DFT results

CeB3N4 (P-62c) was studied in PBE, where its theoretical direct gap E$_g$^dir equals 0.24 eV.

orthorhombic Mg$_2$SiS$_4$ (Pna2$_1$, No. 33) (spin-unpolarized) was studied in r²SCANh, where its theoretical direct gap E$_g$^dir equals 4.28 eV and its D$_{calc}$ equals 2.17 g/cc.